- Rb2NiH6 [Fm-3m]: r2SCAN ion-clamped dielectric constant (r²SCAN) 2.64
- Sn₂BiSe₂I₃ [P3m1]: r2SCAN ion-clamped dielectric constant (r²SCAN) 10.44
- P21/c clinopyroxene ScLiSi₂O₆: r2SCAN ion-clamped dielectric constant (r²SCAN) 2.98
- ReSr₂NaO₆ [P2₁/c]: r2SCAN ion-clamped dielectric constant (r²SCAN) 3.92
- ZnHfTeO6 [P312]: r2SCAN ion-clamped dielectric constant (r²SCAN) 4.20
- NaB₂F₇ [C2]: r2SCAN ion-clamped dielectric constant (r²SCAN) 1.63
- Sr2CaF6 [I4/mmm]: r2SCAN ion-clamped dielectric constant (r²SCAN) 2.17
- CsCu3Se2 [C2/m]: r2SCAN ion-clamped dielectric constant (r²SCAN) 7.85
- Be₂SO₄F₂ [I4̄2d]: r2SCAN ion-clamped dielectric constant (r²SCAN) 2.10
- PbCs₂O₃ [Cmcm]: r2SCAN ion-clamped dielectric constant (r²SCAN) 3.70
- AlZnPS [R3]: r2SCAN ion-clamped dielectric constant (r²SCAN) 5.80
- cubic perovskite MgRbF₃ [Pm3̄m]: r2SCAN ion-clamped dielectric constant (r²SCAN) 2.16
- BaP₂N₄ [Imm2]: r2SCAN ion-clamped dielectric constant (r²SCAN) 4.33
- InPb₂SbO₆ [R3]: r2SCAN ion-clamped dielectric constant (r²SCAN) 5.39
- AlNaSiS₄ [I4̄]: r2SCAN ion-clamped dielectric constant (r²SCAN) 3.95
- MgRaRb₂Br₆ [Fm3̄m]: r2SCAN ion-clamped dielectric constant (r²SCAN) 2.74
- VLiRb₂S₄ [Fddd]: r2SCAN ion-clamped dielectric constant (r²SCAN) 3.76
- Cs₂PoF₆ [P31c]: r2SCAN ion-clamped dielectric constant (r²SCAN) 2.22
- AuRbTe [Pmma]: r2SCAN ion-clamped dielectric constant (r²SCAN) 5.77
- RhCuK₂Cl₆ [P4/mnc]: r2SCAN ion-clamped dielectric constant (r²SCAN) 6.93
- LuAsO3 [R-3]: r2SCAN ion-clamped dielectric constant (r²SCAN) 3.68
- TiLi₂K₂S₄ [P4₂/mcm]: r2SCAN ion-clamped dielectric constant (r²SCAN) 3.57
- ThClF₃ [C2/m]: r2SCAN ion-clamped dielectric constant (r²SCAN) 2.60
- GaGeTe [R-3m]: r2SCAN ion-clamped dielectric constant (r²SCAN) 9.92
- Na3AuO2 [P42/mnm]: r2SCAN ion-clamped dielectric constant (r²SCAN) 3.16
- HgHfB₂O₆ [R3̄]: r2SCAN ion-clamped dielectric constant (r²SCAN) 3.96
- MgBa₂F₆ [Fm3̄m]: r2SCAN ion-clamped dielectric constant (r²SCAN) 2.41
- CoLaH₆ [R3̄m]: r2SCAN ion-clamped dielectric constant (r²SCAN) 6.50
- Nb₂Cu₃Tl₃S₈ [C2]: r2SCAN ion-clamped dielectric constant (r²SCAN) 6.81
- BaZn2P2 [Pnma]: r2SCAN ion-clamped dielectric constant (r²SCAN) 10.97
- AgRbF₂ [Cmcm]: r2SCAN ion-clamped dielectric constant (r²SCAN) 2.86
- HfLi₂N₂ [P3̄m1]: r2SCAN ion-clamped dielectric constant (r²SCAN) 6.43